DFT results

| Crystal | Symmetry | Case | Theory | Remark | Result |
|---|---|---|---|---|---|
| B_Si–H near the SiO₂-on-Si(001) interface, model 2 | - | 0.6 Å into the amorphous SiO2 from interface 1 | DFT-HSE06 | one site in one model; this method missed its lab check | a_iso (29Si, atom with the most spin, q = +1) -178.1 MHz |
| InGaZnO₄ (indium gallium zinc oxide) | P2/m | osmium atom occupying a gallium lattice site (Os_Ga), Ga and Zn ordered in rows, charge 0, spin 3/2, about Cs symmetry, nucleus: Zn with 4 O at 1.96 to 2.01 Å, 3.54 Å from the atom with the most spin, mean of 2 alike | DFT-HSE06 | the isotropic part lacks core polarization | smallest-magnitude principal value of the ⁶⁷Zn hyperfine tensor 3.08 MHz; intermediate-magnitude principal value of the ⁶⁷Zn hyperfine tensor 3.40 MHz; zinc-67 hyperfine interaction along the principal axis of strongest coupling 4.00 MHz |
| amorphous In2O3 | - | O atom (bonded to 4 In; 3.88 Å from the defect) at an O vacancy with one H 2.1 Å away (charge -1; as H on metal; the missing O was bonded to 3 In; the metals nearest to the vacant site are In at 1.6 Å, In at 1.8 Å, In at 2.1 Å, In at 3.6 Å and In at 3.8 Å) | LAK on r²SCAN geometries | such values missed their lab check; a learned potential made the glass; it may ionize in a larger cell; metals trap two of the electrons, and in HSE06 such forms are almost never as stable as charge +1 | C_Q (e²qQ/h) of ¹⁷O -2.27 MHz |
| amorphous HfO₂ sandwiched between W(110) electrodes with 6.2 additional O atoms/nm² | - | added N atom (bonded to 3 W at 2.00 to 2.16 Å and 1 Hf at 2.10 Å; 1.3 Å outside the electrode's outer plane) at N on O's site (1.3 Å outside the electrode's outer plane) in a stack | DFT-r2SCAN | one small model of the interface; the stack has a lower, rebuilt form | Bader atomic charge QB(N) in the electronic ground state -1.55 e |
| the aqueous conversion of [Ca(C3H3O4)(H2O)6]⁺ (dodecahedral, singlet, ligand bound by 2 carboxyl O, protonated at carboxyl O) to [Ca(C3H3O4)(H2O)7]⁺ (dodecahedral, singlet, ligand bound by 1 carboxyl O, protonated at carboxyl O) | - | balanced by liquid water; ligand, in any protonation state: malonate | LC-ωPBE-D3(BJ)/SMD//B3LYP-D4 with no outer waters | not checked against measurements | standard ΔG at 25 °C 34.6 kJ mol⁻¹ |
| α-cristobalite SiO2(101) with 2.4 OSiMe3 and 2.4 OH per nm² | - | reaction O-H* + AlMe3 → O-AlMe2* + CH4 (first ligand exchange), 1.63 nm² cell | rev-vdW-DF2//r²SCAN+rVV10 | r2SCAN+rVV10 missed its lab check on barriers | reaction barrier with respect to the adsorbed initial state 0.46 eV; ΔETS (vs. separated reactants) -0.36 eV; E(TS) − E(adsorbed products) 1.49 eV |
| amorphous In-Zn oxide (In:Zn = 1:3) | - | O atom (bonded to 4 Zn; 2.83 Å from the defect) at an O vacancy holding two H (charge 0; as two H on metals; the missing O was bonded to 3 In and 1 Zn; nearest metals In at 1.7 Å, Zn at 2.3 Å, In at 2.4 Å, In at 2.7 Å and In at 3.6 Å) | DFT-r2SCAN | such values missed their lab check; a learned potential made the glass | C_Q (e²qQ/h) of ¹⁷O 2.77 MHz; electric field gradient asymmetry parameter 0.47 |
| Al2O3 on GaN(0001) | - | N atom (bonded to 4 Ga at 1.90 to 2.00 Å; 2.5 Å from the defect's centre; 1.6 Å into the GaN from the interface at the Ga face (0001) of GaN) at interstitial H (charge -1; 0.1 Å into the amorphous Al2O3 from the interface at the Ga face (0001) of GaN) in a stack | DFT-HSE06 | one small model of the interface; the glass has partly ordered | ground-state intrinsic atomic orbital charge q_IAO of N -0.88 e |
| rutile-phase GeO₂ (space group P42/mnm) with 6.25% of the Ge atoms replaced by Mo (2.2×10²¹ cm⁻³) | - | periodic array of neutral dopants, at the undoped r2SCAN lattice, no spin-orbit coupling | TASK on r²SCAN geometries | not checked against measurements | computed mean energy of the second-lowest majority-spin Mo d gap level relative to the VBM 2.30 eV; computed bottom of the second-lowest majority-spin Mo d level in the gap (above the valence band edge) 2.23 eV; computed top of the second-lowest majority-spin Mo d level in the gap (above the valence band edge) 2.36 eV; filling of the second majority-spin Mo d level in the gap, counted from the bottom 100 %; share on Mo of the second-lowest majority-spin Mo d level in the gap 70 % |
| HfZrO₄ (hafnium zirconate) | Pc | zinc atom occupying a hafnium lattice site (Zn_Hf), net spin 1 μB at charge -1 and 0 μB at charge -2 | HISS | one charge is never the lowest (negative U); such values missed their lab check | emission bandwidth at 0 K for electron capture by a center of charge -1 0.58 eV |
| V_As near the In₀.₅Al₀.₅As/In₀.₅Ga₀.₅As(001) interface, with the In₀.₅Al₀.₅As pseudomorphic | - | 5.1 Å into the In0.5Al0.5As from interface 1, at a site bonded to 2 Al + 2 In | TASK | one site in one model; shallow levels aren't counted | stable charge state at the VBM of In₀.₅Ga₀.₅As 1 e; stable charge state for the Fermi level at the In₀.₅Ga₀.₅As conduction band minimum -1 e |
| hydroxylated (001) surface of monoclinic HfO₂ with 7.6 bridging OH groups per nm² | - | C atom (bonded to 3 H and C; 2.5 Å above the adsorbate-free surface's top heavy atom) of intact adsorbed acetylacetone (enol), coverage 0.95 per nm² | HSE06 ΔSCF on r²SCAN+rVV10 geometries | not checked against measurements; at best metastable, as a reacted form is lower | EB(C 1s) − EB(C 1s of C bonded to 3 H and C in gaseous Hacac, 1.50 Å from its heavy neighbor) -0.74 eV |
| the reaction Al(CH3)3* → Al(CH3)2* + CH3* on Al/Sc-terminated Al3Sc(111) precovered with 2.5 (MeCp) per nm² | - | 2.03 nm² cell | harmonic transition-state theory on rev-vdW-DF2 | this method missed its lab check on clean surfaces' barriers; the surface itself rearranges; the layer rearranges into a higher form than its reference, and a lower one may exist; may include a further rebuilding of the surface; any barrier to entering the layer is left out | log10 γ (reaction probability per gas-phase collision with the surface, no blocking by the layer, 300 °C) -5.6 |
| diamond cubic elemental silicon | - | selenium-selenium pair (Se_Si–Se_Si), in its lowest form at each charge | DFT-HSE06 | - | (0/+) thermodynamic transition level above the valence band edge 1.00 eV; pressure coefficient of ε(+1/0) − EV -11 meV/GPa; pressure coefficient of the (+1/0) transition level relative to the conduction band, as depth below the CBM -7 meV/GPa |
| N_O + H near the interface of amorphous SiO₂ on amorphous InGaZnO₄ | - | 1.1 Å into the amorphous InGaZnO4 from interface 2 | DFT-HSE06 | one site in one model; a metastable level; the glass itself may hold the carrier; the passivant doesn't stay bonded at the defect; includes a wider rearrangement of the stack; an unsure charge correction; this method missed its lab check | thermodynamic transition level ε(+2/+1) relative to the valence band maximum of amorphous InGaZnO₄ 0.90 eV |
| hydroxylated monoclinic ZrO2(-111), with 4.5 bridging OH per nm² | - | C atom (in C7H11NZr; bonded to 3 H and N; one of 2 alike) of the adsorbed product of the step O-H* + O-Zr(C5H5)(NMe2)2* → (O)2Zr(C5H5)(NMe2)* + HNMe2 (earlier: ZrCp(NMe2)3 binds at O-H and loses NMe2 as HNMe2), coverage 0.75 per nm² | HSE06 ΔSCF on r²SCAN+rVV10 geometries | not checked against measurements; the product may have lower forms | ΔBE(C 1s) relative to C bound to 3 H and N in CpZr(NMe2)3 vapor -0.87 eV |